ZrAg2Ga (space group Fm-3m) / MACE-MPA-0 (machine-learned potential) (remark: without LO-TO splitting) / ω_max(Γ) 173 cm-1
ordered WTe1.75S0.25 (space group No. 6) / HSE06+D3(BJ) / density of electronic states g(E) within roughly 0.4 eV on either side of the Fermi level 0.140 states/eV per atom
NiW2C2 (space group No. 127) / PBE / unit-cell edge length a 5.980 Å / c 2.877 Å
NbZnAgO4 (space group No. 82), (001) plane strained biaxially by -0.75% / HSE06 / V/N 16.8 Å³ per atom